Simulation summary

Within r2SCAN+rVV10, P63/mmc V2AlC(10-10) on Pm-3m MgAg(110) is found to have a work of separation (WoS) of 1.70 J m-2, a shortest interatomic distance across the interface of 2.31 Å and a contact potential of 0.211 eV. Within r2SCAN+rVV10, BC3Lu3 (No. 63) is found to have a V/N of 14 Å³ per atom. Within r2SCAN+rVV10 with HSE06 band edges, the F-43m NbRuSb(110)/I-42d copper indium sulfide (110) interface is found to have a valence-band offset (NbRuSb minus CuInS2) of 0.190 eV and a conduction-band offset (NbRuSb minus CuInS2) of -0.00539 eV. Within r2SCAN+rVV10, R-3c indium fluoride (01-12) on R3m molybdenum disulfide (0001) is found to have a work of separation (WoS) of 0.292 J m-2, a shortest interatomic distance across the interface of 2.86 Å and a dipole-induced potential shift at the interface of 0.213 eV.